compound & space group & system & method & ionization potential [eV] \\
\hline
AlNO$_4$ & I$\bar{4}$ & (100) facet, d$_{slab}$ = 9.2 Å & PBE0@PBE & 9.2 \\
Ge2SiN4 & P21/m & (010) surface, 7.5 Å film & vdW-DF-C09 & 5.8 \\
HfZrO4 & P21/m & (010) surface, 7.2 Å film & PBE0@PBE & 7.6 \\
Zn2GeS4 & I-42m & (101) surface, 4.7 Å film & HSE06@PBE & 7.1 \\
Zr$_3$S$_4$Se$_2$ & - & ultrathin sheet & HSE & 6.5 \\
ScIn$_2$N$_3$ & Cmc2$_1$ & (100) facet, d$_{slab}$ = 5.3 Å & r²SCAN & 5.3 \\
TiSiO4 & Cmmm & (010) surface, 12.5 Å film & DFT-LDA & 7.9 \\
Sc3InAlN5 & Imm2 & (010) surface, 4.5 Å film & GGA-PBEsol & 4.0 \\